Compound	Space group	Case	Functional	Result
Ca2RhSi	Amm2	-	r2SCAN meta-GGA	density of states within about 0.2 eV of the Fermi level 0.457 states/eV per atom; mean Fermi velocity 4.430 10⁵ m/s; Drude plasma energy (mean over directions) 3.836 eV; resistivity times mean free path, ρλ (mean over directions) 19.62 10⁻¹⁶ Ω m²
HfTiMnNi	P4mm	-	WC	density of states within about 0.2 eV of the Fermi level 0.760 states/eV per atom; mean Fermi velocity 3.209 10⁵ m/s
Heusler MnFe2Si	-	sheared by +2.4% between the [110] and [001] axes	DFT-LDA	density of states within about 0.2 eV of the Fermi level 0.983 states/eV per atom; mean Fermi velocity 1.370 10⁵ m/s; spin polarisation near the Fermi level 97.70 %; largest spin moment on one atom 2.774 μB
Ti2CuPdAl2	C2/m	-	PBEsol+SOC	density of states within about 0.2 eV of the Fermi level 0.882 states/eV per atom; largest spin moment on one atom 0.695 μB; largest orbital moment on one atom, in size 0.007 μB
Pb3InO	Pm-3m	-	LDA+U	density of states within about 0.2 eV of the Fermi level 0.319 states/eV per atom
GeSe	Cmcm	on the lattice of GeTe	rVV10	density of states within about 0.2 eV of the Fermi level 0.188 states/eV per atom; mean Fermi velocity 4.793 10⁵ m/s
A15 V3Ge	Pm-3n	-	rSCAN	density of states within about 0.2 eV of the Fermi level 1.435 states/eV per atom
TiGaAl	P-6m2	-	r2SCAN meta-GGA	density of states within about 0.2 eV of the Fermi level 0.816 states/eV per atom; mean Fermi velocity 3.001 10⁵ m/s; Drude plasma energy (mean over directions) 4.112 eV; Drude plasma energy (in the basal plane) 3.514 eV; Drude plasma energy (along c) 5.103 eV; resistivity times mean free path, ρλ (mean over directions) 11.76 10⁻¹⁶ Ω m²
WCu4	I4/m	-	HISS	density of states within about 0.2 eV of the Fermi level 0.371 states/eV per atom
Sr2GaAl7	P-4m2	-	HSE12	density of states within about 0.2 eV of the Fermi level 0.161 states/eV per atom
MgSc2B6	P6/mmm	-	MS-B86bl	density of states within about 0.2 eV of the Fermi level 0.197 states/eV per atom
MnP-type NiGe	-	ε_biax = +1.6% in the (010) plane	r2SCAN+SOC	density of states within about 0.2 eV of the Fermi level 0.318 states/eV per atom; energy relative to the unstrained cell 2.999 meV/atom; mean in-plane stress, positive in tension 2.368 GPa